We ran r2SCAN+rVV10 on TlPb2BiO4 (P4mm, no. 99) and found that its formation energy is -1.18 eV per atom.

We ran HSE06+D3 on PtSb2S4 (P4/ncc) and found that its formation energy is -0.34 eV per atom.

We ran r2SCAN+rVV10 on Au2SbO3 (Pnn2, no. 34) and found that its formation energy is -0.59 eV per atom.

We ran r²SCAN on Zr2TiN4 (C2/m, no. 12) and found that its formation energy is -1.71 eV per atom.

We ran r²SCAN on BaIrO4 (Pm) and found that its formation energy is -1.53 eV per atom.

When FeCrTe5 (P2_1/c, no. 14) is calculated with r2SCAN+rVV10, the formation energy is -0.18 eV per atom.

When LiAlHO (Pm, no. 6) is calculated with r2SCAN+rVV10, the formation energy is -1.44 eV per atom.

When CsTaS4 (P2_1, no. 4) is calculated with HSE06, the formation energy is -1.01 eV per atom.

We ran r2SCAN+U on Fe3GaO6 (Ia-3, no. 206) and found that its formation energy is -1.78 eV per atom.

We ran r2SCAN+rVV10 on Ti3PtP2 (Pnma, no. 62) and found that its formation energy is -1.19 eV per atom.

We ran r2SCAN+rVV10 on K3P11 (Pbcn, no. 60) and found that its formation energy is -0.37 eV per atom.

We ran r2SCAN+rVV10 on KCdOF (P6_3mc, no. 186) and found that its formation energy is -1.95 eV per atom.